Computed values

HLE16 gives Ag$_3$NbSeTe$_3$ in No. 46 (Cm ordering, 42% unlike pairs) a hole mass (harmonic mean over directions) of 0.833 m_e.

r²SCAN gives HfCrRuAl in No. 216 (remark: doubtful: the gap is so narrow that the bands may be inverted) a hole mass (harmonic mean over directions) of 0.134 m_e.

r²SCAN predicts that ordered PbS$_{0.25}$Se$_{0.25}$Te$_{0.5}$ in No. 74 (Imma ordering, 62% unlike pairs) has a hole mass (harmonic mean over directions) of 0.110 m_e and an energy relative to the Cmmm order of -10.62 meV/atom.

rev-vdW-DF2 predicts that Ga2O3 in Pnma (+1.5% uniaxial strain along [100]) has a hole mass (harmonic mean over directions) of 3.296 m_e, an energy relative to the unstrained cell of 1.892 meV/atom and a uniaxial stress, positive in tension of 3.635 GPa.

MS1 predicts that YbOCl in No. 166 (remark: 4f levels left out) has a hole mass (harmonic mean over directions) of 2.298 m_e.

MS2 predicts that Ba$_2$TlPCl$_2$ in No. 187 (+1.5% (0001) biaxial strain) (remark: doubtful) has a hole mass (harmonic mean over directions) of 3.123 m_e.

LDA gives GaSiO3 in P-31m a hole mass (harmonic mean over directions) of 0.576 m_e.

rVV10 gives C10H8BrN3O2 in P21/m (+1% biaxial strain in the (001) plane) (remark: doubtful: the k-points may have missed a band edge, or a crossing of bands) a hole mass (harmonic mean over directions) of 4.868 m_e.

r²SCAN gives Rb3NbO4 in I-42m a hole mass (harmonic mean over directions) of 3.856 m_e.

r²SCAN gives C$_8$H$_6$N$_2$O$_2$Se$_4$ in No. 2 (at 1.5 GPa) a hole mass (harmonic mean over directions) of 0.337 m_e.

LDA predicts that InAl$_2$Sb$_3$ in No. 44 has a hole mass (harmonic mean over directions) of 0.102 m_e.

r²SCAN gives Ga$_3$AsSeS$_2$ in No. 8 a hole mass (harmonic mean over directions) of 0.414 m_e.

LDA predicts that ordered Al$_{0.5}$In$_{0.5}$SiTe$_3$ in No. 149 (remark: doubtful) has a hole mass (harmonic mean over directions) of 0.466 m_e.

HSE06+D3(BJ) gives InPO in No. 12 (remark: doubtful) a hole mass (harmonic mean over directions) of 0.603 m_e.

r²SCAN predicts that AuCoS2 in P63/mmc (remark: doubtful) has a hole mass (harmonic mean over directions) of 0.840 m_e.

r²SCAN+SOC predicts that CaBeAsH in No. 156 has a hole mass (harmonic mean over directions) of 0.505 m_e.